Computed values

* an In dangling bond (backed by two P and one O) with added Cl near the interface of Al2O3 on In-terminated InP(001), 0.4 Å into the InP from interface 1, the upper cation-terminated (001) face of InP against Al2O3: HSE (remark: one site in one model; shallow levels aren't counted; a lower structure may be missing; the passivant also bonds to other atoms) defect charge q stable over the whole InP bandgap 0.00 e